tetragonal Ba3BeN2S in P4/mmm, tetragonal | HSE | theoretical Eg^dir 0.985 eV
TiAg2Ga in P63/mmc | HSE | DOS within ~0.2 eV of EF 0.436 states/eV per atom
triclinic GaPOS3 in P1, triclinic, -2.4% [001] uniaxial strain | DD-r²SCANH | theoretical Eg^dir 5.024 eV
cubic NaBaSb (sodium barium antimonide) in F-43m, cubic | PBEsol+D3(BJ) | average volume per atom 38 A^3/atom
cubic CaO2 (calcium oxide) in Pa-3, cubic | r²SCAN | ρ 3.021 g/cm^3 | average distance from each atom to its closest neighbor 1.779 Å | lattice parameter a 5.412 Å | avg. NN distance at the Ca site (6 neighbors) 2.356 Å [observed: CaO2 (I4/mmm): density 3.23 g/cm³]
rhombohedral Rb3MoO3F3 in R3, rhombohedral | r²SCAN | theoretical band gap 4.4 eV
monoclinic KRbCu2ZrTe4 in P2, monoclinic | r²SCAN | reciprocal of the direction-averaged inverse hole effective mass 0.722 m_0
orthorhombic Ca3MgAsSe2Cl in Immm, orthorhombic | PET-OMAD-S (machine-learned potential) | average volume per atom 24 A^3/atom
CaMgGe in F-43m | PBEsol+D3 | ΔHf -0.5 eV per atom
rhombohedral Pb7Si3 (lead silicide) in R3m, rhombohedral | HISS | DOS within ~0.2 eV of EF 0.296 states/eV per atom
B19 VPt in Pmma, orthorhombic | SCAN | DOS within ~0.2 eV of EF 0.923 states/eV per atom | mean Fermi speed 3.298 10⁵ m/s
tetragonal Sc-Ru-Ni compound Sc2RuNi in P4/mmm, tetragonal | r²SCAN+SOC | average volume per atom 16 A^3/atom
ScBrI2 in C2/m | r²SCAN+D3(BJ) | lowest ω_opt(Γ) (< 0 if imaginary) 33.44 cm⁻¹
orthorhombic Nb-Ga compound Nb3Ga in Pmmn, orthorhombic | r²SCAN | theoretical band gap 0.0 eV [observed: Nb3Ga (A15, Pm-3n): band gap 0 eV (a metal, no gap)]
cubic Cs2VMnF6 (cesium vanadium manganese fluoride) in Fm-3m, cubic, cell parameters taken from Rb2VMnF6 | HSE | lowest ω_opt(Γ) (< 0 if imaginary) 88.47 cm⁻¹
monoclinic ZrSe2S6 in C2/m, monoclinic | rVV10 (remark: doubtful) | electron band mass 0.26 m_0
monoclinic Ti2Zr4N3 (titanium zirconium nitride) in Cm, monoclinic, cell parameters taken from Ti2Nb4N3 | r²SCAN | DOS within ~0.2 eV of EF 0.724 states/eV per atom
tetragonal Pb3CGe2 in I-4m2, tetragonal | GGA-PBEsol | DOS within ~0.2 eV of EF 0.314 states/eV per atom | GH 15.85 GPa | Young's modulus E in the Hill approximation 43.15 GPa | second-order elastic constant C11 65.46 GPa | second-order elastic constant C12 48.01 GPa | second-order elastic constant C13 43.13 GPa
wurtzite AlP in P63mc, +0.8% biaxial strain in the (0001) plane | r²SCAN | average volume per atom 21 A^3/atom
Sn2S3 in C2/m | evGW0@r²SCAN | theoretical band gap 0.8 eV [observed: Sn2S3 (Pnma): band gap 1.1 eV]
Au2S in Pn-3m, +0.8% uniaxial strain along [111] | GGA-PBEsol | theoretical band gap 1.9 eV
orthorhombic Na-Mg-La compound NaMgLa2 in Pmm2, orthorhombic | r²SCAN | DOS within ~0.2 eV of EF 0.909 states/eV per atom | mean Fermi speed 3.724 10⁵ m/s | Drude plasma energy ħω_p averaged over directions 4.093 eV | directionally averaged resistivity–mean free path product 15.11 10⁻¹⁶ Ω m²
tetragonal GePb2C2Sn in I-4m2, tetragonal | HSE (remark: doubtful: the cell is unstable against strain in DFT) | second-order elastic constant C11 125.3 GPa | second-order elastic constant C12 27.07 GPa | second-order elastic constant C13 56.61 GPa | second-order elastic constant C33 81.80 GPa | second-order elastic constant C44 -85.08 GPa
rhombohedral InGa2BP4 in R3m, rhombohedral | HSE | theoretical band gap 0.8 eV